Compound & Symmetry & Case & Functional & Density of states within about 0.2 eV of the Fermi level [states/eV per atom] \\
\hline
tetragonal TaNb$_{2}$C$_{3}$ (tantalum niobium carbide) & I4/mmm & (001) surface plane, 6.7 Å slab & r2SCAN meta-GGA & 0.338 \\